Simulation summary

At the r2SCAN+rVV10 with HSE06 band edges level, Br_Se in triclinic YPSe3S in P-1, triclinic (Wyckoff site 2i, x = 0.43, y = 0.26, z = 0.38) shows a zero phonon line (hole capture at charge 0) of 1.18 eV, a relaxation energy (hole capture at charge 0) of 0.64 eV, a mean phonon energy (hole capture at charge 0) of 17 meV, a lower bound on the Huang Rhys factor (hole capture at charge 0) of 36.4, a classical barrier to nonradiative capture (hole capture at charge 0) of 0.12 eV and an emission peak if radiative (hole capture at charge 0) of 0.54 eV.
According to r2SCAN with HSE06 band edges, F_O in triclinic Ag6Mo10O33 in P-1, triclinic (Wyckoff site 2i, x = 0.11, y = 0.67, z = 0.02) (remark: further charges may be stable) has a zero phonon line (hole capture at charge 0) of 2.46 eV, a relaxation energy (hole capture at charge 0) of 0.62 eV, a mean phonon energy (hole capture at charge 0) of 70 meV, a classical barrier to nonradiative capture (hole capture at charge 0) of 1.37 eV, an emission peak if radiative (hole capture at charge 0) of 1.84 eV and an emission width at 300 K (hole capture at charge 0) of 0.52 eV.
According to r2SCAN with HSE06 band edges, Au_Zn in rhombohedral ZnInGaO4 (indium gallium zinc oxide) in R3m, rhombohedral has a zero phonon line (hole capture at charge 0) of 2.04 eV, a relaxation energy (hole capture at charge 0) of 0.90 eV, a mean phonon energy (hole capture at charge 0) of 51 meV, a classical barrier to nonradiative capture (hole capture at charge 0) of 0.36 eV, an emission peak if radiative (hole capture at charge 0) of 1.14 eV and an emission width at 300 K (hole capture at charge 0) of 0.58 eV.
According to r2SCAN with HSE06 band edges, Fe_Ca in K2NiF4-type dicalcium silicate in I4/mmm, tetragonal has a zero phonon line (electron capture at charge +1) of 3.73 eV, a relaxation energy (electron capture at charge +1) of 1.20 eV, a mean phonon energy (electron capture at charge +1) of 63 meV, a lower bound on the Huang Rhys factor (electron capture at charge +1) of 19.1, a classical barrier to nonradiative capture (electron capture at charge +1) of 1.33 eV and an emission peak if radiative (electron capture at charge +1) of 2.53 eV.